Relaxed structures from a DFT study of the fcc Cu(111) / 28.6 O atoms per nm² / fcc Cu(111) junction

They can include metastable forms and reference structures, such as a clean host or a free molecule. Learned potentials proposed many of the starting structures, and made any amorphous part.

One of the parted halves (Cu55O5), relaxed in r2SCAN with the first 24 atoms held:
60
Lattice="8.7589 0 0 -4.3794 7.5854 0 0 0 37" pbc="T T F"
Cu 2.92 0 6.5
Cu 7.299 0 6.5
Cu 0.73 1.264 6.5
Cu 5.109 1.264 6.5
Cu -1.46 2.528 6.5
Cu 2.92 2.528 6.5
Cu 0.73 3.793 6.5
Cu 5.109 3.793 6.5
Cu -1.46 5.057 6.5
Cu 2.92 5.057 6.5
Cu -3.65 6.321 6.5
Cu 0.73 6.321 6.5
Cu 1.46 0 8.564
Cu 5.839 0 8.564
Cu -0.73 1.264 8.564
Cu 3.65 1.264 8.564
Cu 1.46 2.528 8.564
Cu 5.839 2.528 8.564
Cu -0.73 3.793 8.564
Cu 3.65 3.793 8.564
Cu -2.92 5.057 8.564
Cu 1.46 5.057 8.564
Cu -0.73 6.321 8.564
Cu 3.65 6.321 8.564
Cu 0.013 0.018 10.611
Cu 2.202 1.264 10.646
Cu 6.566 1.282 10.637
Cu 4.388 2.508 10.608
Cu -2.161 3.794 10.603
Cu 2.186 3.78 10.609
Cu 0.036 5.053 10.633
Cu 4.392 5.055 10.576
Cu -2.161 6.331 10.61
Cu 2.197 6.336 10.606
Cu 0.014 2.518 10.672
Cu 0.004 7.583 10.674
Cu 7.327 0.03 12.638
Cu 2.964 2.572 12.649
Cu 5.133 3.793 12.594
Cu -1.417 5.079 12.633
Cu 2.94 5.061 12.595
Cu 5.096 6.262 12.586
Cu 2.952 0.009 12.727
Cu 0.748 1.28 12.727
Cu 5.121 1.274 12.717
Cu -1.453 2.554 12.718
Cu 0.762 3.792 12.711
Cu 0.779 6.322 12.717
O 1.697 0.377 14.29
O 4.841 1.301 14.632
O 0.932 3.556 14.624
Cu 4.338 4.944 14.604
Cu -2.271 6.194 14.765
Cu 4.343 7.429 14.769
Cu 6.118 0.057 14.891
Cu 5.664 2.883 14.895
Cu -0.783 4.044 14.885
Cu 1.89 5.059 14.895
O -2.446 4.496 15.526
O 2.96 6.426 15.53

One of the parted halves (Cu73O14), relaxed in r2SCAN with the first 24 atoms held:
87
Lattice="8.7589 0 0 -4.3794 7.5854 0 0 0 37" pbc="T T F"
Cu 2.751 0.009 28.291
Cu 7.131 0.009 28.291
Cu 0.562 1.274 28.291
Cu 4.941 1.274 28.291
Cu 2.751 2.538 28.291
Cu 7.131 2.538 28.291
Cu 0.562 3.802 28.291
Cu 4.941 3.802 28.291
Cu -1.628 5.066 28.291
Cu 2.751 5.066 28.291
Cu 0.562 6.33 28.291
Cu 4.941 6.33 28.291
Cu 4.211 0.009 30.355
Cu 8.59 0.009 30.355
Cu 2.021 1.274 30.355
Cu 6.401 1.274 30.355
Cu -0.168 2.538 30.355
Cu 4.211 2.538 30.355
Cu 2.021 3.802 30.355
Cu 6.401 3.802 30.355
Cu -0.168 5.066 30.355
Cu 4.211 5.066 30.355
Cu -2.358 6.33 30.355
Cu 2.021 6.33 30.355
Cu 2.261 6.717 16.325
O 3.395 5.268 16.425
O 5.775 0.707 16.462
Cu -0.215 7.548 16.8
O 0.36 3.417 16.921
Cu 2.128 4.054 16.925
O -1.989 7.118 17.013
Cu 5.988 2.166 17.523
Cu -0.053 1.921 17.832
Cu -2.314 5.506 17.756
Cu 4.036 6.331 17.767
Cu 2.355 1.123 17.899
Cu 0.141 4.906 17.952
O 6.07 3.808 18.44
O 2.721 2.788 18.614
O 8.413 0.336 18.767
O 0.457 6.444 18.909
Cu 4.76 4.548 19.532
Cu 6.913 0.83 19.726
Cu 4.026 2.058 19.685
Cu -1.389 3.533 19.767
Cu 1.908 5.804 19.8
Cu 1.372 2.902 19.871
Cu -0.917 6.515 20.073
Cu -3.541 7.495 20.099
O 3.492 5.341 20.632
O 5.476 1.501 20.683
O -0.085 3.028 21.013
O -2.293 6.781 21.249
Cu 5.316 0.054 21.81
Cu 3.227 3.898 21.754
Cu 2.487 0.866 21.933
Cu 0.239 4.626 21.87
Cu -0.441 1.435 22.084
Cu 5.819 2.776 22.075
Cu 3.58 6.641 22.069
Cu -2.67 5.134 22.153
O 2.749 2.475 22.822
O 0.556 6.175 22.856
Cu 6.467 1.259 24.018
Cu 4.273 5.071 24.029
Cu 4.316 2.516 24.124
Cu 2.132 6.311 24.128
Cu 4.188 0.025 24.19
Cu 8.606 0.046 24.156
Cu -0.19 2.562 24.246
Cu 2.004 3.818 24.187
Cu 6.41 3.809 24.174
Cu 1.963 1.251 24.288
Cu -0.238 5.023 24.284
Cu -2.381 6.358 24.264
Cu 5.696 0.008 26.198
Cu 3.507 1.277 26.23
Cu 7.855 1.263 26.242
Cu 5.684 2.509 26.195
Cu 3.506 3.801 26.197
Cu 1.318 5.069 26.226
Cu 5.667 5.052 26.244
Cu 3.5 6.309 26.19
Cu 1.286 0.02 26.267
Cu 1.292 2.558 26.267
Cu -0.904 3.808 26.268
Cu -0.895 6.347 26.269

One of the parted halves (Cu54O4), relaxed in r2SCAN with the first 24 atoms held:
58
Lattice="8.7589 0 0 -4.3794 7.5854 0 0 0 37" pbc="T T F"
Cu 2.92 0 6.5
Cu 7.299 0 6.5
Cu 0.73 1.264 6.5
Cu 5.109 1.264 6.5
Cu -1.46 2.528 6.5
Cu 2.92 2.528 6.5
Cu 0.73 3.793 6.5
Cu 5.109 3.793 6.5
Cu -1.46 5.057 6.5
Cu 2.92 5.057 6.5
Cu -3.65 6.321 6.5
Cu 0.73 6.321 6.5
Cu 1.46 0 8.564
Cu 5.839 0 8.564
Cu -0.73 1.264 8.564
Cu 3.65 1.264 8.564
Cu 1.46 2.528 8.564
Cu 5.839 2.528 8.564
Cu -0.73 3.793 8.564
Cu 3.65 3.793 8.564
Cu -2.92 5.057 8.564
Cu 1.46 5.057 8.564
Cu -0.73 6.321 8.564
Cu 3.65 6.321 8.564
Cu 0.02 0.008 10.625
Cu 2.19 1.285 10.591
Cu 6.575 1.261 10.618
Cu 0.019 2.539 10.637
Cu 6.559 3.795 10.649
Cu 0.023 5.041 10.638
Cu 4.376 5.037 10.62
Cu -2.179 6.301 10.571
Cu 2.213 6.33 10.62
Cu 0.028 7.581 10.586
Cu 4.401 2.547 10.652
Cu 2.186 3.797 10.663
Cu -1.469 7.556 12.515
Cu 7.286 2.53 12.62
Cu -1.384 5.045 12.641
Cu -3.624 6.321 12.587
Cu 7.296 0.03 12.678
Cu 0.775 1.239 12.694
Cu 5.114 1.287 12.703
Cu 2.953 2.526 12.683
Cu 2.911 5.082 12.666
Cu 0.768 6.343 12.659
Cu 0.771 3.756 12.792
Cu 5.104 3.804 12.839
O 5.126 5.337 14.368
Cu 3.462 1.026 14.5
O 0.638 3.489 14.72
Cu -2.083 6.276 14.745
Cu -0.44 2.043 14.801
Cu 3.997 6.721 14.78
Cu 0.113 5.21 14.882
Cu 1.301 7.558 14.936
O 7.385 0.56 15.297
O -0.439 6.926 15.432

One of the parted halves (Cu74O15), relaxed in r2SCAN with the first 24 atoms held:
89
Lattice="8.7589 0 0 -4.3794 7.5854 0 0 0 37" pbc="T T F"
Cu 2.751 0.009 28.291
Cu 7.131 0.009 28.291
Cu 0.562 1.274 28.291
Cu 4.941 1.274 28.291
Cu 2.751 2.538 28.291
Cu 7.131 2.538 28.291
Cu 0.562 3.802 28.291
Cu 4.941 3.802 28.291
Cu -1.628 5.066 28.291
Cu 2.751 5.066 28.291
Cu 0.562 6.33 28.291
Cu 4.941 6.33 28.291
Cu 4.211 0.009 30.355
Cu 8.59 0.009 30.355
Cu 2.021 1.274 30.355
Cu 6.401 1.274 30.355
Cu -0.168 2.538 30.355
Cu 4.211 2.538 30.355
Cu 2.021 3.802 30.355
Cu 6.401 3.802 30.355
Cu -0.168 5.066 30.355
Cu 4.211 5.066 30.355
Cu -2.358 6.33 30.355
Cu 2.021 6.33 30.355
Cu 5.149 6.158 16.148
Cu 7.397 2.324 16.156
O 5.688 1.73 16.422
O 0.355 2.927 16.373
O 3.443 5.532 16.382
O -1.913 6.789 16.398
Cu 5.45 0.182 17.339
Cu 0.471 4.474 17.317
Cu 2.687 0.734 17.353
Cu 3.301 4.008 17.368
Cu 0.292 1.698 17.729
Cu -1.941 5.517 17.72
Cu 3.51 6.776 17.73
Cu 5.768 2.983 17.756
O 3.006 2.364 18.23
O 0.65 6.139 18.169
O 8.499 0.436 18.984
O -2.422 4.25 19.005
Cu 1.945 5.731 19.421
Cu 4.261 1.969 19.546
Cu 1.75 2.737 19.554
Cu -0.523 6.562 19.559
Cu 4.743 4.855 19.708
Cu 7.027 0.983 19.929
Cu -0.975 3.603 19.941
Cu -3.242 7.452 20.027
O 3.265 5.434 20.661
O 5.54 1.597 20.817
O 0.484 2.982 20.885
O -1.727 6.892 20.937
Cu 3.15 3.911 21.706
Cu 5.354 0.083 21.845
Cu 2.789 0.905 21.867
Cu 0.579 4.552 21.863
Cu -2.508 5.487 21.876
Cu 0.09 1.42 22.028
Cu 3.608 6.764 22.02
Cu 6.634 2.572 22.172
O 5.329 4.079 22.598
O 2.905 2.474 22.839
O 0.618 6.145 22.804
Cu 8.618 0.062 24.144
Cu 4.254 5.117 24.053
Cu 2.136 6.304 24.12
Cu 4.195 0.004 24.195
Cu 6.456 1.202 24.174
Cu 1.948 1.258 24.203
Cu 4.339 2.47 24.197
Cu -0.229 2.57 24.171
Cu 2.006 3.8 24.164
Cu -0.212 5.039 24.249
Cu -2.359 6.389 24.248
Cu 6.431 3.84 24.251
Cu 3.495 1.272 26.225
Cu 5.685 2.514 26.238
Cu 1.289 2.552 26.234
Cu -0.895 3.809 26.25
Cu 3.505 3.807 26.199
Cu 1.321 5.059 26.221
Cu 3.499 6.32 26.173
Cu 1.308 7.581 26.226
Cu 1.294 0.031 26.252
Cu 7.874 1.267 26.259
Cu 5.665 5.071 26.252
Cu -0.896 6.335 26.263

One of the parted halves (Cu52O5), relaxed in r2SCAN with the first 24 atoms held:
57
Lattice="8.7589 0 0 -4.3794 7.5854 0 0 0 37" pbc="T T F"
Cu 2.92 0 6.5
Cu 7.299 0 6.5
Cu 0.73 1.264 6.5
Cu 5.109 1.264 6.5
Cu -1.46 2.528 6.5
Cu 2.92 2.528 6.5
Cu 0.73 3.793 6.5
Cu 5.109 3.793 6.5
Cu -1.46 5.057 6.5
Cu 2.92 5.057 6.5
Cu -3.65 6.321 6.5
Cu 0.73 6.321 6.5
Cu 1.46 0 8.564
Cu 5.839 0 8.564
Cu -0.73 1.264 8.564
Cu 3.65 1.264 8.564
Cu 1.46 2.528 8.564
Cu 5.839 2.528 8.564
Cu -0.73 3.793 8.564
Cu 3.65 3.793 8.564
Cu -2.92 5.057 8.564
Cu 1.46 5.057 8.564
Cu -0.73 6.321 8.564
Cu 3.65 6.321 8.564
Cu 4.421 0.002 10.604
Cu 8.743 0.013 10.609
Cu 2.214 1.26 10.593
Cu 6.574 1.27 10.625
Cu 0.013 2.533 10.622
Cu 4.392 2.508 10.629
Cu 2.219 3.779 10.631
Cu 6.575 3.775 10.593
Cu 4.361 5.053 10.61
Cu -2.199 6.307 10.588
Cu 0.025 5.079 10.674
Cu 2.188 6.328 10.677
Cu -1.468 7.497 12.546
Cu 0.809 1.271 12.648
Cu 5.033 3.875 12.626
Cu -1.489 5.01 12.646
Cu -3.663 6.363 12.614
Cu 7.323 0.082 12.663
Cu 2.988 2.464 12.686
Cu -1.318 2.554 12.695
Cu 0.782 3.799 12.669
Cu 2.896 5.05 12.701
Cu 0.709 6.336 12.823
Cu 5.158 1.631 13.942
O 6.15 3.209 13.925
O 4.14 0.048 14.064
O 6.822 0.625 14.575
O 3.122 4.727 14.636
Cu 2.638 6.43 14.747
Cu 2.654 0.883 14.755
Cu -0.27 1.265 14.887
Cu 2.033 3.342 14.876
O 1.306 1.822 15.535

One of the parted halves (Cu76O14), relaxed in r2SCAN with the first 24 atoms held:
90
Lattice="8.7589 0 0 -4.3794 7.5854 0 0 0 37" pbc="T T F"
Cu 2.751 0.009 28.291
Cu 7.131 0.009 28.291
Cu 0.562 1.274 28.291
Cu 4.941 1.274 28.291
Cu 2.751 2.538 28.291
Cu 7.131 2.538 28.291
Cu 0.562 3.802 28.291
Cu 4.941 3.802 28.291
Cu -1.628 5.066 28.291
Cu 2.751 5.066 28.291
Cu 0.562 6.33 28.291
Cu 4.941 6.33 28.291
Cu 4.211 0.009 30.355
Cu 8.59 0.009 30.355
Cu 2.021 1.274 30.355
Cu 6.401 1.274 30.355
Cu -0.168 2.538 30.355
Cu 4.211 2.538 30.355
Cu 2.021 3.802 30.355
Cu 6.401 3.802 30.355
Cu -0.168 5.066 30.355
Cu 4.211 5.066 30.355
Cu -2.358 6.33 30.355
Cu 2.021 6.33 30.355
O -2.513 5.836 15.011
Cu 5.82 4.139 15.481
O 5.451 2.402 15.593
Cu 3.75 1.927 15.998
Cu -1.028 5.851 16.033
Cu -3.771 6.71 15.955
O 3.527 7.521 16.649
O 2.092 1.651 16.696
O 0.571 5.646 16.86
Cu 5.76 2.175 17.388
Cu 2.273 0.152 17.717
Cu 3.218 6.124 17.743
Cu -0.464 1.286 17.761
Cu 2.47 3.059 17.791
Cu -2.539 4.696 17.81
Cu 0.104 4.236 17.887
Cu 0.728 7.107 17.908
O 2.978 4.577 18.725
O 5.396 1.073 18.899
O -0.21 2.722 18.899
O -2.146 6.277 18.894
Cu 4.417 4.185 19.778
Cu 6.79 0.489 19.941
Cu 3.985 1.295 20.042
Cu -1.603 3.264 19.971
Cu 1.754 5.093 20.019
Cu -3.474 6.899 19.975
Cu 1.125 2.257 20.087
Cu -0.841 6.023 20.171
O 8.32 0.133 20.905
O 5.719 3.785 20.983
O 2.51 1.569 21.093
O 0.541 5.597 21.308
Cu 3.504 6.272 21.943
Cu 2.817 3.154 21.983
Cu -0.737 1.589 22.142
Cu 5.536 2.187 22.054
Cu 0.052 3.884 22.118
Cu -2.552 5.27 22.101
Cu 0.97 7.365 22.054
Cu -1.776 7.547 22.172
O 2.955 4.781 22.855
Cu 8.626 0.018 24.134
Cu 6.413 1.207 24.082
Cu 6.475 3.73 24.079
Cu 4.196 0.034 24.174
Cu 2.02 1.3 24.187
Cu 4.237 2.499 24.177
Cu -0.155 2.552 24.22
Cu 4.388 5.043 24.173
Cu -0.214 5.115 24.216
Cu 2.013 6.342 24.168
Cu -2.326 6.367 24.219
Cu 1.938 3.776 24.25
Cu 1.287 0.013 26.244
Cu 5.685 0.007 26.218
Cu 3.483 1.282 26.245
Cu 7.855 1.258 26.217
Cu 5.694 2.535 26.205
Cu 3.498 3.8 26.227
Cu 1.291 5.08 26.248
Cu 5.698 5.051 26.218
Cu 3.502 6.322 26.21
Cu 1.297 2.539 26.257
Cu -0.893 3.806 26.251
Cu -0.883 6.351 26.267

One of the parted halves (Cu51O4), relaxed in r2SCAN with the first 24 atoms held:
55
Lattice="8.7589 0 0 -4.3794 7.5854 0 0 0 37" pbc="T T F"
Cu 2.92 0 6.5
Cu 7.299 0 6.5
Cu 0.73 1.264 6.5
Cu 5.109 1.264 6.5
Cu -1.46 2.528 6.5
Cu 2.92 2.528 6.5
Cu 0.73 3.793 6.5
Cu 5.109 3.793 6.5
Cu -1.46 5.057 6.5
Cu 2.92 5.057 6.5
Cu -3.65 6.321 6.5
Cu 0.73 6.321 6.5
Cu 1.46 0 8.564
Cu 5.839 0 8.564
Cu -0.73 1.264 8.564
Cu 3.65 1.264 8.564
Cu 1.46 2.528 8.564
Cu 5.839 2.528 8.564
Cu -0.73 3.793 8.564
Cu 3.65 3.793 8.564
Cu -2.92 5.057 8.564
Cu 1.46 5.057 8.564
Cu -0.73 6.321 8.564
Cu 3.65 6.321 8.564
Cu 8.736 0.002 10.625
Cu 2.185 1.268 10.609
Cu 4.384 2.517 10.611
Cu -2.186 3.787 10.592
Cu 2.198 3.787 10.587
Cu 0.021 5.069 10.608
Cu 4.412 5.06 10.624
Cu -2.196 6.34 10.604
Cu 2.184 6.331 10.589
Cu 4.369 0.004 10.691
Cu 6.574 1.259 10.656
Cu -0.017 2.537 10.652
Cu 0.64 1.301 12.646
Cu 2.9 2.551 12.627
Cu -1.426 5.052 12.568
Cu 2.979 5.051 12.567
Cu 5.063 1.239 12.729
Cu -1.435 2.546 12.736
Cu 0.739 3.784 12.676
Cu 5.13 3.866 12.665
Cu -3.629 6.302 12.701
Cu 0.673 6.289 12.749
Cu -1.428 7.582 12.734
Cu 2.888 7.556 12.718
O 1.408 0.041 13.952
O 5.821 2.55 13.967
O 2.138 6.224 13.993
Cu 1.965 1.582 14.76
Cu 4.211 2.796 14.79
Cu 2.21 4.562 14.781
O 2.61 3.02 15.653

One of the parted halves (Cu77O15), relaxed in r2SCAN with the first 24 atoms held:
92
Lattice="8.7589 0 0 -4.3794 7.5854 0 0 0 37" pbc="T T F"
Cu 2.751 0.009 28.291
Cu 7.131 0.009 28.291
Cu 0.562 1.274 28.291
Cu 4.941 1.274 28.291
Cu 2.751 2.538 28.291
Cu 7.131 2.538 28.291
Cu 0.562 3.802 28.291
Cu 4.941 3.802 28.291
Cu -1.628 5.066 28.291
Cu 2.751 5.066 28.291
Cu 0.562 6.33 28.291
Cu 4.941 6.33 28.291
Cu 4.211 0.009 30.355
Cu 8.59 0.009 30.355
Cu 2.021 1.274 30.355
Cu 6.401 1.274 30.355
Cu -0.168 2.538 30.355
Cu 4.211 2.538 30.355
Cu 2.021 3.802 30.355
Cu 6.401 3.802 30.355
Cu -0.168 5.066 30.355
Cu 4.211 5.066 30.355
Cu -2.358 6.33 30.355
Cu 2.021 6.33 30.355
O -1.697 3.598 14.853
O 0.017 1.016 15.132
Cu -1.307 5.199 15.584
Cu -0.216 2.908 15.709
Cu 5.471 3.86 15.782
Cu 1.318 0.036 15.888
Cu 7.268 0.748 16.057
O 3.928 4.572 16.439
O -1.607 6.709 16.602
O 5.644 0.831 16.853
O 1.181 2.811 16.939
Cu 3.496 3.29 17.631
Cu 4.129 5.985 17.568
Cu 6.128 2.304 17.837
Cu 3.076 0.376 17.919
Cu 0.491 1.382 17.888
Cu -1.992 5.385 17.927
Cu 0.988 4.209 18.052
Cu 1.183 7.097 18.071
O 4.365 7.399 18.772
O 3.242 1.944 18.894
O -2.118 3.77 18.881
O 0.927 5.66 19.19
Cu 7.425 0.479 19.847
Cu -2.901 6.932 19.878
Cu 4.627 1.387 19.973
Cu 1.868 2.402 20.027
Cu -0.804 3.392 20.125
Cu 5.333 4.28 20.087
Cu 2.485 5.276 20.091
Cu -0.638 6.319 20.113
O 6.126 1.119 20.971
O 3.907 4.803 21.139
O 0.59 2.906 21.246
Cu -1.791 7.573 21.882
Cu 3.59 3.178 21.969
Cu 0.808 4.598 22.014
Cu -1.8 5.078 21.988
Cu 0.249 1.178 22.061
Cu 6.391 2.637 22.125
Cu 4.781 6.323 22.085
Cu 2.523 7.464 22.256
O 3.446 1.487 22.737
O 0.882 6.318 22.707
Cu 4.249 0.01 24.092
Cu 1.97 1.278 24.116
Cu -0.19 2.571 24.135
Cu -2.383 6.34 24.106
Cu 4.32 2.553 24.232
Cu 2.032 3.781 24.208
Cu 6.418 3.86 24.169
Cu 4.223 5.032 24.177
Cu -0.207 5.059 24.19
Cu 4.203 7.58 24.167
Cu 6.47 1.315 24.251
Cu 2.083 6.264 24.277
Cu 1.307 0.013 26.212
Cu 5.669 0.016 26.232
Cu 3.491 1.259 26.205
Cu 1.292 2.519 26.211
Cu -0.884 3.805 26.24
Cu 3.495 3.803 26.239
Cu 5.689 5.086 26.237
Cu -0.894 6.345 26.201
Cu 3.491 6.327 26.248
Cu 7.884 1.269 26.261
Cu 5.689 2.553 26.257
Cu 1.29 5.05 26.26

One of the parted halves (Cu51O3), relaxed in r2SCAN with the first 24 atoms held:
54
Lattice="8.7589 0 0 -4.3794 7.5854 0 0 0 37" pbc="T T F"
Cu 2.92 0 6.5
Cu 7.299 0 6.5
Cu 0.73 1.264 6.5
Cu 5.109 1.264 6.5
Cu -1.46 2.528 6.5
Cu 2.92 2.528 6.5
Cu 0.73 3.793 6.5
Cu 5.109 3.793 6.5
Cu -1.46 5.057 6.5
Cu 2.92 5.057 6.5
Cu -3.65 6.321 6.5
Cu 0.73 6.321 6.5
Cu 1.46 0 8.564
Cu 5.839 0 8.564
Cu -0.73 1.264 8.564
Cu 3.65 1.264 8.564
Cu 1.46 2.528 8.564
Cu 5.839 2.528 8.564
Cu -0.73 3.793 8.564
Cu 3.65 3.793 8.564
Cu -2.92 5.057 8.564
Cu 1.46 5.057 8.564
Cu -0.73 6.321 8.564
Cu 3.65 6.321 8.564
Cu 2.206 1.264 10.629
Cu 6.564 1.272 10.626
Cu -0.016 2.509 10.637
Cu 4.386 2.523 10.627
Cu -2.179 3.793 10.611
Cu 2.207 3.778 10.576
Cu 0.011 5.065 10.576
Cu 4.418 5.067 10.634
Cu -2.18 6.339 10.625
Cu 2.191 6.322 10.578
Cu -4.372 7.584 10.608
Cu 4.388 -0.001 10.709
Cu 0.706 3.794 12.588
Cu -1.401 5.071 12.593
Cu 2.952 5.089 12.587
Cu 2.9 7.554 12.594
Cu 0.669 1.303 12.669
Cu -1.427 2.542 12.732
Cu 2.908 2.571 12.653
Cu 5.125 3.875 12.669
Cu 0.791 6.238 12.747
Cu 5.1 6.308 12.727
Cu 5.108 1.194 12.764
Cu -1.38 7.562 12.767
O 1.446 0.028 13.961
O 5.837 2.564 13.962
Cu 1.954 4.225 14.525
Cu 2.032 1.537 14.808
Cu 4.238 2.815 14.807
O 2.666 2.985 15.711

One of the parted halves (Cu77O16), relaxed in r2SCAN with the first 24 atoms held:
93
Lattice="8.7589 0 0 -4.3794 7.5854 0 0 0 37" pbc="T T F"
Cu 2.751 0.009 28.291
Cu 7.131 0.009 28.291
Cu 0.562 1.274 28.291
Cu 4.941 1.274 28.291
Cu 2.751 2.538 28.291
Cu 7.131 2.538 28.291
Cu 0.562 3.802 28.291
Cu 4.941 3.802 28.291
Cu -1.628 5.066 28.291
Cu 2.751 5.066 28.291
Cu 0.562 6.33 28.291
Cu 4.941 6.33 28.291
Cu 4.211 0.009 30.355
Cu 8.59 0.009 30.355
Cu 2.021 1.274 30.355
Cu 6.401 1.274 30.355
Cu -0.168 2.538 30.355
Cu 4.211 2.538 30.355
Cu 2.021 3.802 30.355
Cu 6.401 3.802 30.355
Cu -0.168 5.066 30.355
Cu 4.211 5.066 30.355
Cu -2.358 6.33 30.355
Cu 2.021 6.33 30.355
O -1.642 3.883 14.631
O 0.012 1.245 14.925
Cu -1.23 5.494 15.341
Cu -0.168 3.16 15.462
Cu 5.566 4.165 15.622
Cu 1.342 0.296 15.68
Cu 7.248 1.055 15.842
O 4.069 4.888 16.372
O -1.544 7.004 16.361
O 5.626 1.218 16.643
O 1.263 3.026 16.633
Cu 4.258 6.326 17.473
Cu 3.169 0.72 17.62
Cu 3.653 3.608 17.572
Cu 0.575 1.684 17.683
Cu 6.232 2.616 17.666
Cu 1.145 4.433 17.727
Cu -1.868 5.674 17.708
Cu 1.278 7.427 17.792
O 0.015 0.198 18.657
O 3.301 2.201 18.739
O -1.903 4.051 18.683
O 1.165 5.91 18.823
Cu 7.417 0.758 19.766
Cu 4.683 1.694 19.839
Cu 5.461 4.477 19.796
Cu 2.644 5.512 19.837
Cu -2.978 7.32 19.788
Cu 1.936 2.63 19.909
Cu -0.283 6.37 19.86
Cu -0.705 3.567 20.001
O 4.13 5.168 20.849
O 6.079 1.266 20.916
O -1.688 6.728 20.982
O 0.639 3.055 21.156
Cu 2.866 0.747 21.877
Cu 3.602 3.763 21.897
Cu 0.851 4.759 21.928
Cu 0.215 1.347 22.031
Cu 6.467 2.705 22.115
Cu -1.774 5.08 22.086
Cu 6.886 0.016 22.202
Cu 4.724 6.474 22.169
O 0.889 6.465 22.67
O 2.954 2.331 22.834
Cu -0.132 7.563 24.108
Cu 8.569 0.05 24.177
Cu 1.953 1.222 24.205
Cu 4.368 2.532 24.181
Cu -0.21 2.574 24.167
Cu 2.015 3.786 24.15
Cu 6.424 3.876 24.187
Cu -0.193 5.042 24.176
Cu 4.247 5.059 24.173
Cu 2.104 6.268 24.216
Cu -2.379 6.355 24.16
Cu 6.455 1.319 24.252
Cu 1.301 0.01 26.241
Cu 5.681 0.009 26.229
Cu 3.503 1.255 26.193
Cu 1.294 2.536 26.227
Cu 5.679 2.553 26.245
Cu 3.491 3.799 26.219
Cu 1.304 5.049 26.221
Cu -0.891 6.337 26.215
Cu 3.487 6.326 26.234
Cu 7.882 1.276 26.27
Cu -0.882 3.812 26.251
Cu 5.678 5.077 26.254

One of the parted halves (Cu48O3), relaxed in r2SCAN with the first 24 atoms held:
51
Lattice="8.7589 0 0 -4.3794 7.5854 0 0 0 37" pbc="T T F"
Cu 2.92 0 6.5
Cu 7.299 0 6.5
Cu 0.73 1.264 6.5
Cu 5.109 1.264 6.5
Cu -1.46 2.528 6.5
Cu 2.92 2.528 6.5
Cu 0.73 3.793 6.5
Cu 5.109 3.793 6.5
Cu -1.46 5.057 6.5
Cu 2.92 5.057 6.5
Cu -3.65 6.321 6.5
Cu 0.73 6.321 6.5
Cu 1.46 0 8.564
Cu 5.839 0 8.564
Cu -0.73 1.264 8.564
Cu 3.65 1.264 8.564
Cu 1.46 2.528 8.564
Cu 5.839 2.528 8.564
Cu -0.73 3.793 8.564
Cu 3.65 3.793 8.564
Cu -2.92 5.057 8.564
Cu 1.46 5.057 8.564
Cu -0.73 6.321 8.564
Cu 3.65 6.321 8.564
Cu 0.002 0.007 10.598
Cu 6.582 1.264 10.595
Cu 0.002 2.522 10.598
Cu 4.381 2.535 10.598
Cu 2.202 3.793 10.595
Cu 0.002 5.064 10.598
Cu 4.382 5.05 10.598
Cu -2.177 6.321 10.596
Cu 0.002 7.579 10.598
Cu 2.194 1.264 10.677
Cu -2.185 3.793 10.677
Cu 2.194 6.321 10.677
Cu 5.118 1.264 12.557
Cu 0.739 3.793 12.558
Cu -3.641 6.321 12.558
Cu 2.899 0.047 12.726
Cu 0.79 1.264 12.729
Cu 2.899 2.481 12.726
Cu -1.481 2.576 12.726
Cu 5.17 3.793 12.729
Cu -1.48 5.01 12.727
Cu 2.899 5.104 12.727
Cu 0.791 6.321 12.728
Cu 2.899 7.538 12.726
O -0.726 1.264 13.801
O 3.653 3.792 13.801
O -0.725 6.322 13.801
